Simulation summary

| Crystal | Space group | Case | Theory | Relaxed interlayer spacing d_1,2 (layers numbered from the top) [angstrom] | Relaxed interlayer spacing d_2,3 (layers numbered from the top) [angstrom] | Relaxed interlayer spacing d_3,4 (layers numbered from the top) [angstrom] |
|---|---|---|---|---|---|---|
| Os₂Al₃ | I4/mmm | freestanding 0.67 nm (101) film, 11-atomic-layer slab with two Al-terminated surfaces, each cleaved 0.59 Å above the underlying Al layer | r2SCAN meta-GGA | 0.320 | 0.648 | 0.428 |
| PtSi | Pnma | free-standing 1.45 nm thick (010) film, 8 atomic layers | r2SCAN meta-GGA | 1.684 | 1.815 | 1.800 |